crystal & system & method & remark & result \\
\hline
bare Ge(100) showing the p(2×2) buckled-dimer structure & reaction Ta(NMe2)5 → Ta(NMe2)4* + NMe2* (dissociative adsorption), 1.28 nm² cell & HSE06-D3(BJ)//r2SCAN+rVV10 & r2SCAN+rVV10 missed its lab check on barriers & activation energy with respect to the adsorbed reactant 0.48 eV; ΔE‡ measured from the infinitely separated reactants -1.04 eV; reverse activation energy 1.15 eV; E_a,overall (largest energy increase from any state to a later one) 0.48 eV \\
(101) face of α-cristobalite (SiO₂) bearing 4.9 single silanols (≡Si–OH) per square nanometre & reaction O-TaCl2(OH)2* + H2O → O-TaCl(OH)3* + HCl (co-reactant's ligand exchange; following O-H* + TaCl5 → O-TaCl4* + HCl and then O-TaCl4* + H2O → O-TaCl3(OH)* + HCl and then O-TaCl3(OH)* + H2O → O-TaCl2(OH)2* + HCl; the grafted Ta is bonded to one O and one OH of the surface), 1.63 nm² cell & HSE06-D3(BJ)//r2SCAN+rVV10 with a ωB97M-V cluster correction & r2SCAN+rVV10 missed its lab check on barriers; the saddle may be that of another motion & ΔE‡ relative to the adsorbed reactants 0.94 eV; energy of the activated complex with the isolated reactants taken as zero 0.12 eV; reverse barrier from the adsorbed products 0.04 eV; overall kinetic barrier (largest E_later − E_earlier over all pairs of states, counting desorption) 1.38 eV \\
Si0.5Ge0.5(100)-(2×1), with one H on each dimer atom & etch step (*Ge)2(*SiH)Ge• + XeF2(g) → (*Ge)2(*SiH)GeF + XeF(g) (the dangling bond taking F from XeF2), 1.22 nm² cell & r2SCAN+rVV10 & this method missed its lab check on barriers; no saddle was found; one random arrangement of the alloy; semilocal DFT tends to lower or remove radicals' barriers; the barrier from the intact adsorbed state is unknown & energy barrier measured from the path's initial state 0.00 eV \\
Si₂N₂O (amorphous, surface groups per nm²: 1.7 NH₂, 3.4 OH, 3.4 NH) & etch step (*NH)(*O)SiF2 + H2O(g) → (*NH)SiF2(OH) + *OH (H2O breaking the Si-O back bond; once the site has reacted with 1 HF), at the Si that starts bonded to F at 1.58, F at 1.60, O at 1.62 and N at 1.68 Å, whose 1.62 Å bond breaks, 1.18 nm² cell & r2SCAN+rVV10 & this method missed its lab check on barriers; a higher saddle may lie on the way; its edge-sharing tetrahedra may be unusually reactive; one patch of a glass that a learned potential made; one site of one small amorphous model; the surface is metastable, as it has a lower form & reaction barrier measured from the adsorbed initial state 1.76 eV \\
TiN(111), with a full layer of NH in the places of the next N & reaction N-H* + Ti(OiPr)4 → N-Ti(OiPr)3* + iPrOH (first ligand exchange), 0.93 nm² cell & rev-vdW-DF2//r2SCAN+rVV10 & r2SCAN+rVV10 missed its lab check on barriers; a higher saddle may lie on the way; crowded by its periodic images & activation energy with respect to the adsorbed reactant 0.91 eV; ΔE‡ measured from the infinitely separated reactants -0.24 eV; reverse barrier from the adsorbed products 0.00 eV \\
Si(111), with one H on each top Si atom & etch step (*Si)SiI3 + HI(g) → *SiH + SiI4(g) (HI breaking the last Si-Si back bond; once the site has reacted with 2 HI), 1.15 nm² cell & r2SCAN+rVV10 & this method missed its lab check on barriers; a lower path may exist; other bonds change too & reaction barrier measured from the adsorbed initial state 1.63 eV; transition-state energy minus the sum of the isolated reactant energies 1.38 eV; overall barrier height (greatest energy of any state above any preceding one, desorption steps included) 1.63 eV \\
a-Si₃N₄ with 4.3 NH₂/nm² and 4.3 NH/nm² & etch step (*N)2SiF2 + HCl(g) → (*N)SiClF2 + *NH (HCl breaking the Si-N back bond; once the site has reacted with 1 HF), at the Si that starts bonded to F at 1.59, F at 1.60, N at 1.71 and N at 1.73 Å, whose 1.71 Å bond breaks, 1.16 nm² cell & HSE06-D3(BJ)//r2SCAN+rVV10 & r2SCAN+rVV10 missed its lab check on barriers; a higher saddle may lie on the way; a proton is already shared or passed in the adsorbed state; its edge-sharing tetrahedra may be unusually reactive; one patch of a glass that a learned potential made; one site of one small amorphous model; the saddle covers only a later part of the step; the saddle may be that of another motion; the surface is metastable, as it has a lower form & reaction barrier measured from the adsorbed initial state 1.55 eV \\
hydroxylated m-HfO₂(1̄11) (2.3 terminal OH nm⁻², 2.3 bridging OH nm⁻²) & reaction O-H* + CoCp(CO)2 → O-Co(CO)2* + CpH (first ligand exchange), 1.31 nm² cell & RPBE//r2SCAN+rVV10 & r2SCAN+rVV10 missed its lab check on barriers; a spin crossing wasn't calculated; its electronic state is in doubt; the barrier may be largely the molecule's release from another site & activation energy with respect to the adsorbed reactant 1.99 eV; ΔE‡ measured from the infinitely separated reactants 2.47 eV; reverse activation barrier, largest minimum-to-saddle rise 0.88 eV \\
bare Al(111) & reaction Cl* + H* → HCl (ligand's removal by adsorbed hydrogen; following HCl → Cl* + H*), 1.10 nm² cell & RPBE//r2SCAN+rVV10 & not checked against measurements & forward reaction barrier, E_a,fwd 1.09 eV; reverse barrier from the adsorbed products 0.37 eV \\
hydroxylated β-Ga2O3(010), with 5.8 terminal OH and 5.8 bridging OH per nm² & reaction O-ZnCl* + H2O → O-Zn(OH)* + HCl (co-reactant's ligand exchange; following O-H* + ZnCl2 → O-ZnCl* + HCl; the grafted Zn is bonded to one O and two OH of the surface), 1.37 nm² cell & HSE06-D3(BJ)//r2SCAN+rVV10 & r2SCAN+rVV10 missed its lab check on barriers; the barrier may be largely the molecule's release from another site; the reference surface relaxed to a lower form & activation energy with respect to the adsorbed reactant 1.57 eV; ΔE‡ measured from the infinitely separated reactants 0.81 eV; reverse barrier from the adsorbed products -0.01 eV; overall kinetic barrier for reaction and desorption (largest cumulative climb between any state and a later one) 1.84 eV \\
H-covered 4H-SiC(0001) with one adatom bound to each topmost Si & etch step (*C)3Si• + NF3(g) → (*C)3SiF + NF2(g) (the dangling bond taking F from NF3), 0.98 nm² cell & rev-vdW-DF2//r2SCAN+rVV10 & r2SCAN+rVV10 missed its lab check on barriers; on the hexagonally stacked one of this polytype's two terraces; semilocal DFT tends to lower or remove radicals' barriers & reaction barrier measured from the adsorbed initial state 0.03 eV; transition-state energy minus the sum of the isolated reactant energies -0.12 eV; activation barrier in the backward direction from an intermediate 3.77 eV; overall barrier height (greatest energy of any state above any preceding one, desorption steps included) 0.12 eV \\
fluorinated wurtzite ZnO (101̄0) surface with an F coverage of 11.9 nm⁻² & ligand transfer F* + ZrCl4 → Cl* + ZrFCl3, which hands Cl to a top Zn atom (originally bonded to 4 F and 1 O), 1.34 nm² cell & RPBE//r2SCAN+rVV10 & r2SCAN+rVV10 missed its lab check on barriers; a higher saddle may lie on the way; other bonds change too; the surface is metastable, as it has a lower form & reaction barrier with respect to the adsorbed reactant 0.21 eV \\
fluorinated bixbyite In₂O₃(111) with 3.4 F/nm² & ligand transfer F* + SOCl2 → Cl* + SOFCl, which hands Cl to a top In atom (originally bonded to 3 O and 3 F), 1.78 nm² cell & rev-vdW-DF2//r2SCAN+rVV10 & r2SCAN+rVV10 missed its lab check on barriers; a higher saddle may lie on the way; the barrier may be largely the molecule's release from another site; the reagent may bind far more strongly at the surface's O & reaction barrier with respect to the adsorbed reactant 1.23 eV \\
otherwise clean InSb(110) surface & reaction Cl* + H* → HCl(g) (recombinative desorption) at two bonded surface atoms (In-Cl and Sb-H), 1.80 nm² cell & r2SCAN+rVV10 & this method missed its lab check on barriers & forward reaction barrier, E_a,fwd 1.11 eV; reverse barrier from the adsorbed products 0.58 eV \\
amorphous La2Si2O7 & reaction La-O + H2 → La-H + H-O of one molecule with one La-O bond, at one 2.53 Å bond picked as typical, with the attacked La bonded to 8 O, and the leaving O to 4 La at angles of 93°, 103° and 111° to the bond & PBE0-D3(BJ) on r2SCAN+rVV10 geometries & barely checked against measurements; a learned potential made the glass; other bonds change too; probably about 0.2 eV too low, to judge by coupled cluster on molecules; the search is unsure in glasses with a metal & reaction barrier measured from the molecule's most stable state beside the bond 1.59 eV \\
clean Ge(001)-(2×1) & reaction BH3(g) → BH2* + H* (dissociative adsorption; BH2 goes to the Ge atom and H to the Sn atom) at neighbouring atoms of two dimers in one row (bare Ge and bare Sn), 2.56 nm² cell & HSE06-D3(BJ)//r2SCAN+rVV10 & r2SCAN+rVV10 missed its lab check on barriers & activation energy with respect to the adsorbed reactant 0.96 eV; ΔE‡ measured from the infinitely separated reactants -0.49 eV \\
defective monolayer MoS₂ (one top-layer V_S per 16 top S sites) & etch step PF3(g) → F (on 2 Mo) + PF2 (near the surface, with no covalent bond to it) (PF3 breaking its P-F bond), 1.40 nm² cell & HSE06-D3(BJ)//r2SCAN+rVV10 & not checked against measurements & reaction barrier measured from the adsorbed initial state 1.68 eV; transition-state energy minus the sum of the isolated reactant energies 1.36 eV; reverse activation energy 0.45 eV; overall activation barrier ΔE‡ (largest uphill difference between any state and a subsequent one) 1.68 eV \\